Calculated properties

reaction Rh(acac)(cod)* → Rh(acac)* + cod* on Rh(111) precovered with 7.6 O per nm², 1.57 nm² cell, acac: acetylacetonate, cod: 1,5-cyclooctadiene by rev-vdW-DF2 (remark: this method missed its lab check on clean surfaces' barriers; the layer has a lower arrangement that the search missed; the layer rearranges into a higher form than its reference, and a lower one may exist; the search may have missed a lower arrangement of the layer; the clean surface's value is doubtful; only an estimate, as no saddle converged) → ΔE_a,app (covered − clean), with gas-phase reference states 0.78 eV